Computed values

| crystal | space group | case | method | remark | result | observed |
|---|---|---|---|---|---|---|
| VTi2Si2 | P4/mbm | germanium incorporated on the silicon sublattice (Ge_Si), 1 in 12 | LAK | doubtful: it includes the strain energy of another functional's geometry | substitution energy E_sub 0.45 eV | - |
| Ti2Rh9Cu | P4/mmm | neutral Cu vacancy, 48-atom cell, from the pure elements | r2SCAN meta-GGA | - | energy of formation 1.52 eV | - |
| MnCr2 | - | thin (0001)-oriented layer, about 12 Å thick ({111} on the underlying cubic axes) | HSE06 hybrid DFT | - | computed band gap 0.00 eV | - |
| BiNiF5 | C2/c | - | vdW-DF2 | not the ground state | computed widest gap in the density of states around EF 1.254 eV; computed energy of the lowest unoccupied state relative to the highest occupied state 1.254 eV | - |
| (010) Al4GaIr surface | I41/amd | 4.2 Å film | HSE06 hybrid DFT | - | electron work function 4.42 eV | - |
| Ag2SrSi2 | I4/mmm | yttrium incorporated on the strontium sublattice (Y_Sr), 1 in 5 | GGA-PBEsol | - | substitution energy E_sub -0.54 eV | - |
| (100) V2O3 surface | C2/m | 9.9 Å film | HSEsol | - | mean density of states in a window of roughly ±0.2 eV centred on EF 0.191 states/eV per atom | - |
| C15 Cr2Nb | Fd-3m | - | optB88-vdW | - | mean density of states in a window of roughly ±0.4 eV centred on EF 1.172 states/eV per atom | - |
| Sn2CdPd3Gd3 | Amm2 | - | GGA-PBEsol | doubtful | energy of mixing ΔE_mix (reference states: GdPdSn and GdPdCd, both in space group P-62m) 9.508 meV atom⁻¹ | - |
| NaTl2MnCl6 | I4/m | - | r2SCAN+rVV10 | - | maximum local spin moment 3.732 μ_B | - |
| (010) HgIn4Se3 surface | Pmn21 | 8.0 Å film | r2SCAN meta-GGA | - | average distance from each atom to its closest neighbor 2.709 angstrom; film thickness (nucleus to nucleus) 6.171 angstrom; minimum atomic pair distance r_min 2.575 angstrom | - |
| Sc4GeO8 | C2/m | - | SevenNet-l3i5+D3(BJ) (machine-learned potential) | without LO-TO splitting | highest Γ-point phonon frequency 687 1/cm | - |
| LN-type SnZnO3 | - | sodium incorporated on the tin sublattice (Na_Sn), 1 in 8 | HSE06 hybrid DFT | - | computed widest gap in the density of states around EF 2.098 eV; computed energy of the lowest unoccupied state relative to the highest occupied state 0.164 eV; net magnetic moment of the simulation cell (spin only) 3 μ_B; maximum local spin moment 0.335 μ_B | undoped SnZnO3 (R3c): band gap = 3.4 eV |
| RuMn2C6N6 | P-31m | neutral antisite ruthenium on the manganese sublattice (Ru_Mn), 30-atom cell, from the pure elements | r2SCAN+rVV10 | doubtful: it includes the strain energy of another functional's geometry | energy of formation 3.41 eV | - |
| CsRbNbCl4Br2 | I-4m2 | - | TPSS | doubtful: it includes the strain energy of another functional's geometry | formation enthalpy -1.56 eV/atom | - |
| HfZrTiS6 | - | Cl substituting for S (next to 2 Hf and 1 Zr) in a sheet, 5.56% Cl | r2SCAN meta-GGA | - | height difference Δz between the highest and lowest atoms 2.928 angstrom; mean dopant-site bond length (CN = 3) 2.719 angstrom; relative change in area per atom 0.321 % | - |
| CsC2O2 | C2/m | neutral O vacancy, 40-atom cell, from the pure elements | r2SCAN meta-GGA | - | energy of formation 4.35 eV | - |
| InNi2Cu | Cmcm | - | SevenNet-l3i5 (machine-learned potential) | - | VRH shear modulus G 37.85 GPa; VRH Young's modulus 104.2 GPa; maximum phonon frequency at Γ (simulation cell) 242.1 1/cm; energy of mixing ΔE_mix (reference states: Cu3In and Ni3In, both in space group P63/mmc) -19.05 meV atom⁻¹; Voigt-Reuss-Hill Poisson ratio ν_VRH 0.376; polycrystalline P-wave velocity 4.553 km s⁻¹ | - |
| CuAlSe2 | P42/m | neutral Al vacancy, 32-atom cell, from the pure elements | HSE06 hybrid DFT | doubtful: it includes the strain energy of another functional's geometry | energy of formation 5.22 eV | - |
| antifluorite Mg2Ge | Fm-3m | (110) surface, 13.5 Å film | DFT-LDA | - | computed band gap 0.35 eV | bulk Mg2Ge (Fm-3m): band gap = 0.53 eV (300 K, indirect) |
| SrIr2In2 | I4/mmm | - | SevenNet-l3i5 (machine-learned potential) | - | atomic volume 23.3 A^3/atom | - |
| ordered FrBr0.2Cl0.2I0.6 | Cm | - | SOGGA | - | atomic volume 52.9 A^3/atom | - |
| Mn2PrGe2 | I4/mmm | - | GGA-PBEsol | doubtful | total magnetic moment per atom 1.08 μB per atom | saturation moment per atom = 0.78 μB (ThCr2Si2 type, powder, 4.2 K, at 20 kOe, Faraday method) |
| Ge3AsO4F3 | R3 | - | rev-vdW-DF2 | - | median energy of optical transitions 6.926 eV | - |